Simulation summary

Task: estimate the HSE06 (relaxed in HSE06) result for Cl on O's site in amorphous Ga-Zn oxide (Ga:Zn = 1:2) (at an O site originally bonded to Zn at 1.90 Å, Zn at 1.92 Å, Zn at 1.95 Å, Zn at 2.04 Å, Fermi level at the conduction band minimum, against ½Cl2 and ½O2) (remark: a learned potential made the glass; not checked against measurements; one site in one model; includes a lasting rearrangement of the glass).
Answer: E_f (q = +1) 1.79 eV

Q: What does HISS give for O_i in a-In-Zn-O (In:Zn = 1:5) (at a site where it rests at charge 0 as a peroxide ion, with O bonded to Zn at 2.05 Å, In at 2.39 Å, and O bonded to Zn at 2.03 Å, Zn at 2.22 Å, Fermi level at the conduction band minimum, against ½O2) (remark: a learned potential made the glass; not checked against measurements, and a related check on crystals missed; a single hole may be bound too weakly; one site in one model)?
A: The E_f (q = -1) is 0.16 eV.

Q: What does DD-PBE0 give for the fluorine-on-oxygen substitutional defect in InGaZnO₄ (amorphous, 270 K/ps cooling) (at an O site originally bonded to Ga at 1.89 Å, Zn at 2.04 Å, Zn at 2.04 Å, Zn at 2.10 Å, Fermi level at the conduction band minimum, against ½F2 and ½O2) (remark: a learned potential made the glass; not checked against measurements; one site in one model; may include the glass's own relaxation; includes a lasting rearrangement of the glass)?
A: The E_f (q = -1) is -0.25 eV.

Q: What does HSE06 (relaxed in HSE06) give for the O-site N dopant in amorphous InGaZnO (In/Ga/Zn = 10/1/1) (at an O site originally bonded to Zn at 2.03 Å, In at 2.13 Å, In at 2.16 Å, In at 2.37 Å, Fermi level at the conduction band minimum, against ½N2 and ½O2) (remark: a learned potential made the glass; not checked against measurements, and a related check on crystals missed; one site in one model)?
A: The E_f (q = 0) is 4.55 eV and the E_f (q = -1) is 3.85 eV.